First-principles data

At the r2SCAN level, Ca3AsP2 (P-62m, #189) shows a density of 2.86 g/cm³, an energy above competing phases of 10 meV/atom and a cohesive energy of 3.92 eV/atom.

According to r2SCAN, the (112) surface of TiV2Mo (Immm) has a work function of 4.53 eV.

At the r2SCAN level, Sr3MoO6 (R-3, #148) shows a net magnetic moment of 0.00 μB per atom.

According to r2SCAN, AgGaAl2 (R-3m, #166) has a net magnetic moment of 0.00 μB per atom.

According to r2SCAN, La3Rh2 (R-3) has a formation energy of -0.68 eV per atom.

As measured, Ho3Fe5O12 (Ia-3d) has an ordered moment of 8 μB (garnet, for Ho) and a saturation magnetisation of 0.098 T (garnet, 298 K). At the r2SCAN+U level, Ho3Fe5O12 (Ia-3d) (remark: 4f moments left out) shows a largest atomic moment of 3.97 μB, a magnetisation of 0.25 T and a lead of parallel spins over the best other order of -191 meV per magnetic atom.

According to r2SCAN, Ca2PtN2 (Immm, #71) has a net magnetic moment of 0.00 μB per atom.

At the r2SCAN level, Hg2Ge2AsP3 (C2, #5) shows a volume of 23.1 Å³ per atom.

At the a search for hops corrected in HSE06 (with a learned potential, which alone relaxed some or all structures) level, ErMoF6 (Fm-3m, #225) (ion: F, by: vacancy, directions: 1) (remark: here with no correction for the supercell's size) shows a migration barrier for F by vacancies along the easiest path, by HSE06 of 0.683 eV.

At the learned potential, on a structure that it relaxed and DFT didn't level, the (01-15) surface of LiMnI3 (R-3) (slab: large) shows an adsorption energy of CO by a learned potential, on a structure that it relaxed and DFT didn't of -0.40 eV, an adsorption energy of H2O by a learned potential, on a structure that it relaxed and DFT didn't of -0.88 eV and an adsorption energy of CO less that of H2O by a learned potential, on a structure that it relaxed and DFT didn't of 0.48 eV.

According to r2SCAN+rVV10, Y4Ga2O (I4/mmm, #139) has a calculated band gap of 0.00 eV.

According to r2SCAN+U, Fe7In(PO4)8 (P1) has a shear modulus of 12 GPa and a Young's modulus of 24 GPa.

At the r2SCAN level, melilite-type Nd2Be2SiO7 shows an electronic permittivity by r2SCAN of 3.49.

According to r2SCAN, a (101)-oriented surface of Zr7Pt10 (Cmce, #64) has a surface energy of 1.88 J/m².

According to the study of adsorption in BEEF-vdW (on RPBE's structures), a (001)-oriented surface of W4B3 (Pc, #7) (slab: large) has a spread of the adsorption energy of CO over BEEF-vdW's ensemble of 0.11 eV.

At the HSE06 level, CaSnTeO6 (P312, #149) shows a calculated least direct gap of 4.84 eV and a calculated band gap with spin-orbit coupling of 4.58 eV.

At the r2SCAN level, Fe3Ir4 (I4/mmm, #139) shows a calculated band gap of 0.00 eV.

At the r2SCAN+U level, Li2NiW2O8 (P-1, #2) (element: O, face: (0 0 1)) shows an energy of a vacancy of O in a face of 4.05 eV.

At the r2SCAN+rVV10 level, BiIn4Se3 (I4/mmm, #139) shows a density of 7.19 g/cm³, an energy above competing phases of 66 meV/atom, a cohesive energy of 3.09 eV/atom and a states at Fermi level of 0.34 per eV per atom.

At the r2SCAN level, RhSn6Ir3S6 (R-3, #148) shows a calculated band gap of 0.73 eV.

At the r2SCAN level, a (100)-oriented surface of MnGa2 (P4/mmm, #123) (remark: on (100), next to Mn) shows a barrier to splitting adsorbed H2O in r2SCAN of 0.90 eV, a barrier to splitting gaseous H2O in r2SCAN of 0.61 eV and a transition-state energy for splitting H2O in r2SCAN of 0.613 eV.

According to derived from HSE06, and from the study of doping limits (r2SCAN+rVV10, against HSE06's band edges), chalcopyrite ZnSnP2 (I-42d) has a span between the two doping limits of 1.47 eV.

At the r2SCAN level, a dilute Zr dopant in V2FeB2 (P4/mbm, #127) shows a heat of solution of Zr of 0.44 eV, a heat of solution of Zr at saturation of 1.70 eV and a change of volume by one atom of Zr of 8.9 Å³.

According to r2SCAN, Sc2ZrAg (P4/mmm, #123) has a shear modulus of 35 GPa and a Young's modulus of 92 GPa.